Formula, Space group, Method, Remark, Result
NbMo, Pm-3m, LDA, without LO-TO splitting, highest zone-center phonon 261 cm-1
Ti2CO2, I-4m2, PBE+D3(BJ), -, formation energy -1.78 eV/atom
VBC, P-6m2, PBEsol, -, volume 7.5 Å³/atom
SiBC, P-6m2, PBE, -, density of states within about 0.2 eV of the Fermi level 0.210 states/eV per atom; mean Fermi velocity 12.63 10⁵ m/s